{"formula": "Zn substituting for Ga at the 180° domain wall on (101̄0) in wurtzite GaN", "case": "zigzag inversion domain boundary (IDB*), charge state q = -1, one defect per 99 Å² of wall", "xc": "LDA on r2SCAN+rVV10 geometries", "remark": "not checked against measurements; uncorrected for its images' field, which can attract the wall", "defect binding energy at the domain wall, where positive values favour binding [eV]": 0.057, "absolute value of the defect energy difference between the two domains [eV]": 0.000}
{"formula": "vacant O site at the 180° domain wall lying in the (110) plane of the polar o-phase (Pca2₁) of Hf₀.₅Zr₀.₅O₂", "case": "with the tetragonal pattern reversed and the polar layers in register, cations ordered in planes that alternate along c, charge +2, defect at (0.25, 0.75, 0.25) of the non-polar parent's cell, 3-fold O site, one defect per 74 Å² of wall", "xc": "HSE06 on r2SCAN+rVV10 geometries", "remark": "not checked against measurements; uncorrected for its images' field, which can attract the wall", "defect binding energy at the domain wall, where positive values favour binding [eV]": 0.926, "absolute value of the defect energy difference between the two domains [eV]": 0.002}
{"formula": "Y_Hf–V_O pair at the 180° (010) DW in polar o-phase Hf₀.₅Zr₀.₅O₂ (Pca2_1)", "case": "polar layers in register with no change of tetragonal pattern, alternating cation planes normal to c, complex with q = +1 at (0, 0, 0) and (0.25, -0.25, 0.25) referred to the non-polar parent cell, O site in 3-fold coordination, domain boundary area of 53 Å² per complex", "xc": "r2SCAN+rVV10", "remark": "not checked against measurements; the wall slides freely from some places; the wall is held partway through a step, so it depends on the defects' spacing; uncorrected for its images' field, which can attract the wall", "defect binding energy at the domain wall, where positive values favour binding [eV]": 0.501}
{"formula": "Be in place of Ga at the 180° domain wall on (10-10) in wurtzite GaN", "case": "the zigzag inversion boundary IDB*, charge -1, one defect per 99 Å² of wall", "xc": "PBEsol on r2SCAN+rVV10 geometries", "remark": "not checked against measurements; uncorrected for its images' field, which can attract the wall", "defect binding energy at the domain wall, where positive values favour binding [eV]": 0.131, "absolute value of the defect energy difference between the two domains [eV]": 0.000}
{"formula": "wurtzite AlN with Sc on an Al site paired with a vacant N site at the 180° domain wall on (112̄0)", "case": "armchair polarity inversion boundary, defect pair with q = +1 at (0.333, 0.667, 0) and (0.333, 0.667, -0.5) in nonpolar parent coordinates, areal pair density 1/(107 Å²)", "xc": "LDA on r2SCAN+rVV10 geometries", "remark": "not checked against measurements; uncorrected for its images' field, which can attract the wall", "defect binding energy at the domain wall, where positive values favour binding [eV]": 0.209, "absolute value of the defect energy difference between the two domains [eV]": 0.193}
{"formula": "a vacancy of N at the 180° domain wall on (21-30) in wurtzite AlN", "case": "an IDB* with a kink every 2½ cells, whose step moves those kinks, at +2% biaxial strain across the polar axis, charge +1, one defect per 82 Å² of wall", "xc": "LDA on r2SCAN+rVV10 geometries", "remark": "not checked against measurements; uncorrected for its images' field, which can attract the wall", "defect binding energy at the domain wall, where positive values favour binding [eV]": 0.179, "absolute value of the defect energy difference between the two domains [eV]": 0.000}
{"formula": "N-doped 180° (100) domain wall (N on the O site) in the polar orthorhombic Pca2_1 phase of ZrO₂", "case": "with the tetragonal pattern reversed and the polar layers in register, charge -1, defect at (0.25, 0.25, 0.25) of the non-polar parent's cell, 4-fold O site, one defect per 51 Å² of wall", "xc": "r2SCAN on r2SCAN+rVV10 geometries", "remark": "not checked against measurements; uncorrected for its images' field, which can attract the wall", "defect binding energy at the domain wall, where positive values favour binding [eV]": -0.009, "absolute value of the defect energy difference between the two domains [eV]": 0.003}
{"formula": "Al substituting for Zn at the 180° domain wall on (101̄0) in wurtzite ZnO", "case": "zigzag inversion domain boundary (IDB*), charge state q = +1, one defect per 101 Å² of wall", "xc": "PBEsol on r2SCAN+rVV10 geometries", "remark": "not checked against measurements; uncorrected for its images' field, which can attract the wall", "defect binding energy at the domain wall, where positive values favour binding [eV]": 0.114, "absolute value of the defect energy difference between the two domains [eV]": 0.001}
{"formula": "N-doped 180° (010) domain wall (N on the O site) in the polar orthorhombic Pca2_1 phase of Hf₀.₅Zr₀.₅O₂", "case": "with the tetragonal pattern reversed and the polar layers in register, which is locally Pbca, cations ordered in planes that alternate along c, charge -1, defect at (0.25, 0.25, 0.25) of the non-polar parent's cell, 4-fold O site, one defect per 53 Å² of wall", "xc": "PBEsol on r2SCAN+rVV10 geometries", "remark": "not checked against measurements; uncorrected for its images' field, which can attract the wall", "defect binding energy at the domain wall, where positive values favour binding [eV]": 0.010, "absolute value of the defect energy difference between the two domains [eV]": 0.009}
{"formula": "co-substituted Sc_Al–O_N pair at the 180° (112̄0) DW in wurtzite-phase AlN", "case": "armchair polarity inversion boundary, defect pair with q = +1 at (0.333, 0.667, 0) and (0.333, 0.667, -0.5) in nonpolar parent coordinates, areal pair density 1/(107 Å²)", "xc": "PBEsol on r2SCAN+rVV10 geometries", "remark": "not checked against measurements; uncorrected for its images' field, which can attract the wall", "defect binding energy at the domain wall, where positive values favour binding [eV]": 0.089, "absolute value of the defect energy difference between the two domains [eV]": 0.264}
{"formula": "Be in place of Al at the 180° domain wall on (21-30) in wurtzite AlN", "case": "an IDB* with a kink every 2½ cells, whose step moves those kinks, charge -1, one defect per 82 Å² of wall", "xc": "LDA on r2SCAN+rVV10 geometries", "remark": "not checked against measurements; uncorrected for its images' field, which can attract the wall", "defect binding energy at the domain wall, where positive values favour binding [eV]": 0.144, "absolute value of the defect energy difference between the two domains [eV]": 0.000}
{"formula": "Sc-doped 180° (100) domain wall (Sc on the Hf site) in the polar orthorhombic Pca2_1 phase of HfO₂", "case": "tetragonal mode preserved across the wall, polar layers in registry, charge state -1, defect at (0, 0, 0) in the nonpolar parent cell, one defect per 51 Å² of wall", "xc": "r2SCAN+rVV10", "remark": "not checked against measurements; the fixed cell favours places midway through a step; uncorrected for its images' field, which can attract the wall", "defect binding energy at the domain wall, where positive values favour binding [eV]": 0.016}